Calculated properties

At the DD-r2SCANH with spin-orbit coupling level, RuFe₃S₈ (R-3, rhombohedral) shows a calculated energy gap of 1.4 eV.
At the r²SCAN level, Hf3C2N (I4/mmm) shows a calculated energy gap of 0.0 eV.
At the GGA-PBEsol level, Pd₃MgCa₃ (Cmcm, orthorhombic) shows a calculated energy gap of 0.0 eV.
According to HSE, Ge₂ON₂ (Cmc2₁, orthorhombic) has a calculated energy gap of 4.5 eV.
According to HSE, Ga2BAsS2 (P3m1) has a calculated energy gap of 2.1 eV.
According to r2SCAN+rVV10, N₂H₈K₁₀NaZn₆RhF₂₈ (P1, triclinic) has a calculated energy gap of 2.7 eV.
At the HSE level, Ga₉In₃O₁₇ (P6₃/mmc, hexagonal) shows a calculated energy gap of 2.5 eV.
According to HSE, TaCuAg₂S₄ (Pmn2₁, orthorhombic) has a calculated energy gap of 2.1 eV.
According to HSE, LiCaPtSb (F-43m) has a calculated energy gap of 0.0 eV.
According to r2SCAN+rVV10, Mo₃Sb (Pm-3n, cubic) has a calculated energy gap of 0.0 eV.
At the HSE level, Ba3PbSe4 (Pm-3m) shows a calculated energy gap of 2.1 eV.
At the HSE level, Al₂O₇Te₂ (P-3m1, trigonal) shows a calculated energy gap of 5.2 eV.
At the TASK level, AlHSe (P4₂/mmc, tetragonal) shows a calculated energy gap of 2.7 eV.
According to HSE, Al₂HgSiAs₄ (I-42m, tetragonal) has a calculated energy gap of 1.8 eV.
At the HSE level, PtMgO₃ (R-3, rhombohedral) shows a calculated energy gap of 3.8 eV.
At the r²SCAN level, Nd3In2Al3O12 (Ia-3d) (remark: 4f levels left out) shows a calculated energy gap of 4.2 eV.